With r²SCAN, we obtain for an Ir atom occupying a Ti lattice site in lithium niobate-type magnesium titanate (25% Ir) a net spin magnetisation per cell of 1 Bohr magnetons and a largest local spin magnetic moment μ_spin of 0.524 Bohr magnetons.
With HSEsol, we obtain for the (11-20) surface of V2IrC (R3m) (4.2 Å film) (remark: doubtful: it includes the strain energy of another functional's geometry) a specific surface energy of 3.6 J/m2.
Calculations on a sheet of Hf3S4Se2 (P31m) (4 layers) with rVV10 yield an electron affinity (EA) of 5.2 eV.
With PBEsol, we obtain for AlTi2W (P4/mmm) a single-crystal elastic constant C13 of 106.5 GPa, a single-crystal elastic constant C33 of 214.3 GPa, a single-crystal elastic constant C44 of 85.63 GPa, a Poisson's ratio from the Hill-averaged bulk and shear moduli of 0.281, a longitudinal acoustic velocity (polycrystalline average) of 5.649 km s⁻¹ and a polycrystalline shear wave velocity of 3.117 km s⁻¹.
With PBEsol, we obtain for clinopyroxene CaFeGe2O6 a V/N of 12 Å3/atom.
With PBEsol, we obtain for CrOs5V6 (Immm) a polycrystalline shear wave velocity of 3.167 km s⁻¹ and a Debye temperature derived from elastic moduli of 446.9 K.
With SOGGA11-X, we obtain for the neutral F interstitial in Al4CuInO8 (F-43m) (28-atom cell) a net spin magnetisation per cell of 1 Bohr magnetons and a largest local spin magnetic moment μ_spin of 0.811 Bohr magnetons.
With vdW-DF2, we obtain for Ta3TiV6W2 (R3m) (remark: doubtful: it includes the strain energy of another functional's geometry) a formation enthalpy of 0.0 eV atom⁻¹.